LiCuAl₂Se₄ (I4̄, no. 82) by time-dependent r2SCAN → main EELS peak energy (TDDFT) 16.8 eV
AlV4S8 (F-43m) by time-dependent r2SCAN → main EELS peak energy (TDDFT) 22.4 eV
Al₂Si₂O₇ (C2/c, no. 15) by time-dependent r2SCAN → main EELS peak energy (TDDFT) 25.1 eV
Ag₃Mo₃O₉(AsO₄) (P1̄, no. 2) by time-dependent r2SCAN → main EELS peak energy (TDDFT) 24.0 eV
Cu₂InBS₄ (I4̄2m, no. 121) by time-dependent r2SCAN → main EELS peak energy (TDDFT) 20.0 eV
Zn₂Al₂S₅ (P2₁, no. 4) by time-dependent r2SCAN → main EELS peak energy (TDDFT) 18.4 eV
Zr₂CN (R3̄m, no. 166) by time-dependent r2SCAN → main EELS peak energy (TDDFT) 21.7 eV
LiBC₄N₄ (P4̄3m, no. 215) by time-dependent LDA → main EELS peak energy (TDDFT) 18.5 eV
MgCo2O4 (Fd-3m) by time-dependent r2SCAN → main EELS peak energy (TDDFT) 25.9 eV
Pr₂Rh₂Cu (C2/c, no. 15) by time-dependent r2SCAN → main EELS peak energy (TDDFT) 30.8 eV
NaSi₃BO₈ (P1̄, no. 2) by time-dependent r2SCAN → main EELS peak energy (TDDFT) 24.7 eV
CaAuCd (Pnma, no. 62) by time-dependent r2SCAN → main EELS peak energy (TDDFT) 11.8 eV
Pt by time-dependent r2SCAN → main EELS peak energy (TDDFT) 33.9 eV
LiRuO3 (R3c) by time-dependent LDA → main EELS peak energy (TDDFT) 27.8 eV
AlCr4S8 (F-43m) by time-dependent r2SCAN → main EELS peak energy (TDDFT) 21.7 eV
Pr₃Cu₄Si₄ (Immm, no. 71) by time-dependent r2SCAN → main EELS peak energy (TDDFT) 15.6 eV
ordered In₀.₅Al₀.₅P (P4̄m2, no. 115) by time-dependent r2SCAN → main EELS peak energy (TDDFT) 15.3 eV
NdIr₃B₂ (P6/mmm, no. 191) by time-dependent r2SCAN → main EELS peak energy (TDDFT) 31.5 eV
MgCr₂V₂Se₈ (Imm2, no. 44) by time-dependent r2SCAN → main EELS peak energy (TDDFT) 19.7 eV
Co₆Ge₂B (Amm2, no. 38) by time-dependent r2SCAN → main EELS peak energy (TDDFT) 23.0 eV
NpNiRu (Imma, no. 74) by time-dependent r2SCAN → main EELS peak energy (TDDFT) 31.3 eV
RuSi2 (Cmce) by time-dependent r2SCAN → main EELS peak energy (TDDFT) 21.9 eV
TmRuPO (P4/nmm) by time-dependent r2SCAN → main EELS peak energy (TDDFT) 21.0 eV
MgIrO₄ (Cmmm, no. 65) by time-dependent r2SCAN → main EELS peak energy (TDDFT) 27.8 eV